First-principles data

Formula & Symmetry & Theory & Result \\
\hline
monoclinic AgBi2ClS3 & #11 & the study of doping limits (r²SCAN+rVV10, against HSE06's band edges) & n-type doping limit below the conduction-band bottom 0.25 eV \\
Ac3Pt8Au & R3m & r2SCAN & shear modulus 46 GPa; Young's modulus 124 GPa \\